Compound; Symmetry; Method; Remark; Energy of mixing from Zr2HfTaC2N2 and Mo2HfTaC2N2 in the C2/m structure [meV/atom]
ZrMoHfTaC2N2; C2/m; r²SCAN; doubtful: the cell and its end members may not have kept one structure; -43.36